Computed values

crystal, symmetry, system, functional, result
TlSe-type GaInSe2, "I4/mcm, no. 140", +0.75% biaxial strain in the (110) plane, DFT-PBEsol, mean atomic volume 24.8 Å3/atom
iron cobalt nickel boride (FeCo2NiB4), "Pm, no. 6", -, PET-OMat-S (machine-learned potential), bulk modulus 278 GPa